DFT results

- isolated Re adatom on Rh(100): r2SCAN+rVV10 (remark: the adatom is metastable, as it's lower once it enters or rearranges the surface) distance to the nearest Rh atom (at its lowest site) 2.37 Å, height above the clean surface's outermost atom (at its lowest site) 1.44 Å, Bader charge (at its lowest site) 0.44 e, magnitude of its Hirshfeld spin moment (at its lowest site) 0.94 μB